Computed values

| formula | symmetry | functional | incompressibility [GPa] | experiment |
|---|---|---|---|---|
| MoRu7 | P-6m2, #187 | r²SCAN | 329 | - |
| Ca4Ru3SbO14 | R-3m, #166 | r²SCAN | 166 | - |
| ThCr2Si2-type BaCo2As2 | I4/mmm | r²SCAN | 71 | - |
| NaAl(CO3)2·10H2O | P-1 | r²SCAN+rVV10 | 23 | - |
| Nb15Fe16Sb16 | I-43m, #217 | r²SCAN | 161 | - |
| SiO2 | I-42d | r²SCAN | 26 | SiO2 (amorphous): bulk modulus = 36.5 GPa (isothermal) |
| ScOsO4 | P2/c | r²SCAN | 198 | - |
| CuFeSc2O5 | Pna21 | r²SCAN+U | 158 | - |
| Ni2FeSbO6 | R3, #146 | r²SCAN+U | 195 | - |
| Ag4TeO5 | P-1, #2 | r²SCAN | 68 | - |
| L11 PtCu | R-3m, #166 | r²SCAN | 219 | - |
| CaLaCuFeO5 | P4mm, #99 | r²SCAN+U | 112 | - |
| Ni2ZnB2 | Cmmm, #65 | r²SCAN | 200 | - |
| KMn2Cu2AsSe2 | P4mm, #99 | r²SCAN | 34 | - |
| Cu2P2O7 | P-1, #2 | r²SCAN+rVV10 | 74 | - |
| NaFeCr2O8 | C2/m, #12 | r²SCAN+U | 42 | - |